Calculated properties

[r2SCAN meta-GGA] orthorhombic TiGaSi (Cmcm): longest Ga–X distance (X = first-shell neighbor) = 3.167 Å
[r2SCAN meta-GGA] CuCdGaS3 (Cm), -1.5% biaxial strain in the (001) plane: longest Ga–X distance (X = first-shell neighbor) = 2.347 Å, ε⊥ (normal to the (001) plane) = 1.662 %
[DFT (PBEsol)] In2AlGaSe4 (P1), -1.6% biaxial strain in the (001) plane: longest Ga–X distance (X = first-shell neighbor) = 2.443 Å, ε⊥ (normal to the (001) plane) = 1.427 %
[r2SCAN meta-GGA] orthorhombic InGa3AsBi3 (Amm2), +0.5% biaxial strain in the (001) plane: longest Ga–X distance (X = first-shell neighbor) = 2.791 Å, ε⊥ (normal to the (001) plane) = -0.570 %
[r2SCAN meta-GGA] orthorhombic Ga3AlPAs3 (Pmm2), +1.5% biaxial strain in the (001) plane: longest Ga–X distance (X = first-shell neighbor) = 2.461 Å, ε⊥ (normal to the (001) plane) = -1.343 %
[r2SCAN meta-GGA] orthorhombic Fe5Ga (Cmmm), +0.8% biaxial strain in the (001) plane: longest Ga–X distance (X = first-shell neighbor) = 3.028 Å, ε⊥ (normal to the (001) plane) = -1.238 %
[HSE06 hybrid DFT] orthorhombic Y3GaO6 (Cmc21), at 4 GPa: longest Ga–X distance (X = first-shell neighbor) = 1.860 Å, ΔV/V = -2.519 %
[r2SCAN meta-GGA] monoclinic Pd4InGaAl4 (C2/m), -2% uniaxial strain along [001]: longest Ga–X distance (X = first-shell neighbor) = 2.603 Å, mean transverse strain ε_trans = 0.622 %
[r2SCAN meta-GGA] In5GaAs3PSb2 (P1), -1.2% biaxial strain in the (010) plane: longest Ga–X distance (X = first-shell neighbor) = 2.500 Å, ε⊥ (normal to the (010) plane) = 1.209 %
[DFT (PBEsol)] orthorhombic Ga3NP2 (Imm2): longest Ga–X distance (X = first-shell neighbor) = 2.344 Å
[HSE06 hybrid DFT] orthorhombic In2Ga4PAs5 (Pmm2), -2.4% uniaxial strain along [001]: longest Ga–X distance (X = first-shell neighbor) = 2.472 Å, mean transverse strain ε_trans = 0.792 %
[r2SCAN meta-GGA] Al3GaO4 (P1): longest Ga–X distance (X = first-shell neighbor) = 1.944 Å
[HSE06 hybrid DFT] orthorhombic Ga3AlSb4 (Amm2), +2.4% uniaxial strain along [001]: longest Ga–X distance (X = first-shell neighbor) = 2.673 Å, mean transverse strain ε_trans = -0.692 %
[r2SCAN meta-GGA] orthorhombic GeGa2O4 (Ama2), -2% biaxial strain in the (010) plane: longest Ga–X distance (X = first-shell neighbor) = 1.884 Å, ε⊥ (normal to the (010) plane) = 1.694 %
[r2SCAN meta-GGA] CaAuInGa (C2/m), at 3 GPa: longest Ga–X distance (X = first-shell neighbor) = 3.027 Å, ΔV/V = -3.885 %
[HSE06 hybrid DFT] monoclinic Al3Ga2Sb2As3 (Cm), +1% biaxial strain in the (001) plane: longest Ga–X distance (X = first-shell neighbor) = 2.637 Å, ε⊥ (normal to the (001) plane) = -0.731 %
[r2SCAN meta-GGA] GaAl4N5 (Imm2), +1% uniaxial strain along [100]: longest Ga–X distance (X = first-shell neighbor) = 1.957 Å, mean transverse strain ε_trans = -0.239 %
[r2SCAN meta-GGA] CaGaAlSe2S2 (P21): longest Ga–X distance (X = first-shell neighbor) = 2.430 Å
[r2SCAN meta-GGA] InGa3NP2As (Pmm2): longest Ga–X distance (X = first-shell neighbor) = 2.414 Å
[r2SCAN meta-GGA] GaAl3N4 (Cm), -1% biaxial strain in the (001) plane: longest Ga–X distance (X = first-shell neighbor) = 1.946 Å, ε⊥ (normal to the (001) plane) = 0.672 %
[r2SCAN meta-GGA] orthorhombic ScGa2AlN4 (Cmmm), +3% biaxial strain in the (010) plane: longest Ga–X distance (X = first-shell neighbor) = 2.200 Å, ε⊥ (normal to the (010) plane) = -2.378 %
[r2SCAN meta-GGA] orthorhombic Ga3AlP2As2 (Pmm2), at 0.5 GPa: longest Ga–X distance (X = first-shell neighbor) = 2.433 Å, ΔV/V = -0.609 %
[r2SCAN meta-GGA] GaAlN2 (Pmn21), -3% biaxial strain in the (001) plane: longest Ga–X distance (X = first-shell neighbor) = 1.937 Å, ε⊥ (normal to the (001) plane) = 1.478 %
[HSE06 hybrid DFT] monoclinic Ag2Ga2SSe3 (C2), -0.8% biaxial strain in the (001) plane: longest Ga–X distance (X = first-shell neighbor) = 2.421 Å, ε⊥ (normal to the (001) plane) = 0.883 %
[r2SCAN meta-GGA] InGaAsSb (Pmm2): longest Ga–X distance (X = first-shell neighbor) = 2.645 Å
[r2SCAN meta-GGA] orthorhombic InGa3N4 (Pmm2), at 8 GPa: longest Ga–X distance (X = first-shell neighbor) = 1.956 Å, ΔV/V = -4.023 %
[HSE06 hybrid DFT] orthorhombic In3GaP3As (Amm2), +3% biaxial strain in the (001) plane: longest Ga–X distance (X = first-shell neighbor) = 2.531 Å, ε⊥ (normal to the (001) plane) = -3.114 %